Calculated properties

1. an SnS-type monolayer of PbGeSSe (Ge and Se above, Pb and S below), relaxed from a polar start: DFT (LDA) (remark: not checked against measurements) effective charge of a metal atom over its polar displacement 5.3 e
2. SnS-type single-layer PbSnSSe (top sublayer Sn + Se, bottom sublayer Pb + S), optimized from a polar starting geometry: r²SCAN+rVV10 (remark: not checked against measurements) effective charge of a metal atom over its polar displacement 4.8 e
3. SnS-type single-layer SnGeSeTe (top sublayer Ge + Se, bottom sublayer Sn + Te), optimized from a polar starting geometry: DFT-r2SCAN (remark: not checked against measurements; another form is lower than the polar one) effective charge of a metal atom over its polar displacement 4.5 e